Simulation summary

[DFT-LDA] alpha-tungsten monoboride, biaxially strained by -1% in the (001) plane: lattice parameter a = 3.070 angstrom, c lattice constant = 16.92 angstrom, density ρ = 16.21 g/cm³, average nearest-neighbor distance = 2.067 angstrom, shortest B nearest-neighbour distance = 1.855 angstrom, distance from B to its farthest first-shell neighbor = 1.855 angstrom [measured: unstrained WB (I41/amd): a = 3.116, c = 16.91 Å, density = 15.2 g/cm³ (298 K)]
[DFT-LDA] alpha-silicon nitride, biaxially strained by +1.6% in the (0001) plane: out-of-plane strain ε⊥ for the (0001) orientation = -0.883 %
[r²SCAN] NbW [#65], uniaxial strain ∥ [010]: -0.75%: N(E) within ~0.2 eV of EF = 0.638 states/eV per atom, Fermi velocity averaged over the Fermi surface = 7.329 10⁵ m/s, strain energy Es = 0.274 meV/atom, uniaxial normal stress (compression negative) = -1.008 GPa
[rSCAN] ordered Ta₀.₂Nb₀.₈C [#38], with the lattice vectors of TaNb₄N₅: N(E) within ~0.2 eV of EF = 0.705 states/eV per atom
[GGA-PBEsol] BaSrRu₂O₆ [#38], biaxially strained by -0.5% in the (010) plane: distance from Ru to its farthest first-shell neighbor = 2.040 angstrom, out-of-plane strain ε⊥ for the (010) orientation = 0.230 %
[r²SCAN] Ge₁₁C [#156]: N(E) within ~0.4 eV of EF = 0.068 states/eV per atom
[PET-OMat-S (machine-learned potential)] Co₃NiGe₂Si₂ [#6]: cell volume per atom = 12.6 Å³ per atom
[PBE0@PBE] Li₃AlAs₂Mo₂O₁₄ [#2], uniaxial strain ∥ [001]: +1.2%: computed minimum vertical band gap = 5.458 eV
[SevenNet-l3i5 (machine-learned potential)] TaVSe₂ [#166] (remark: doubtful: it relaxed to a cell whose proportions differ from the given one's by over 8%): E_f = -0.18 eV per atom
[MACE-MPA-0 (machine-learned potential)] Pb2HfTiO6 [Pmm2]: lowest q = 0 optical phonon frequency ν_opt (minus sign if imaginary) = -48.26 1/cm
[optB86b-vdW] MnFeP₂S₆, free-standing 2D crystal: N(E) within ~0.2 eV of EF = 0.777 states/eV per atom, spin polarization P close to the Fermi level = 3.41 %, largest atomic spin magnetic moment = 3.864 μ_B
[GGA-PBE] Co4GeBi [P-6m2]: computed electronic band gap = 0.00 eV
[GGA-PBEsol] antiperovskite Ni₃GaC: density ρ = 8.214 g/cm³, average nearest-neighbor distance = 2.022 angstrom, lattice parameter a = 3.735 angstrom, Ni-site bond length averaged over the 2 nearest neighbours = 1.868 angstrom
[GGA-PBEsol] YTiS₃ [#221]: cell volume per atom = 19.6 Å³ per atom
[rev-vdW-DF2] Ge2BiGaTe5 [P3m1], -1.5% biaxial strain in the (0001) plane: cell volume per atom = 28.6 Å³ per atom
[PBE+D3(BJ)] ordered Zr₀.₅Ti₀.₅Se₂ [#164]: density ρ = 5.646 g/cm³, average nearest-neighbor distance = 2.616 angstrom, lattice parameter a = 3.614 angstrom, c lattice constant = 11.83 angstrom, Se-site bond length averaged over the 3 nearest neighbours = 2.616 angstrom
[HSE06@PBE] MgZn₂S₃ [#25]: computed minimum vertical band gap = 3.430 eV
[GW (G0W0@PBE)] RbLiSO [#156]: computed minimum vertical band gap = 2.762 eV
[PET-OMat-S (machine-learned potential)] TiCrN₂ [#156], +1.5% axial strain along [0001] at fixed cross-section: strain energy Es = 2.160 meV/atom, uniaxial normal stress (compression negative) = 3.575 GPa
[PET-OMAD-S (machine-learned potential)] K₆Si₂O₇ [#14], +2.4% axial strain along [010] at fixed cross-section: strain energy Es = 2.310 meV/atom, uniaxial normal stress (compression negative) = 1.769 GPa
[MACE-MPA-0 (machine-learned potential)] rutile-type zirconia: elastic stiffness coefficient c44 = 86.98 GPa, polycrystalline Poisson's ratio ν (Hill average) = 0.308 [measured: ZrO2 (phase not stated): Poisson's ratio = 0.31 (ceramic, sintered)]
[GGA-PBE] CuAu I (remark: without LO-TO splitting): ω_max(Γ) = 184 1/cm
[PBE+D3(BJ)] ordered GaTe₀.₅Se₀.₅ [#187], P6̄m2-type order, 5% pairs of dissimilar atoms: conduction-band effective mass = 0.10 m₀
[DFT-LDA] Mg₂TiGeO₆ [#146], biaxially strained by -1% in the (0001) plane: strain energy Es = 2.917 meV/atom, average in-plane stress (tensile positive) = -4.488 GPa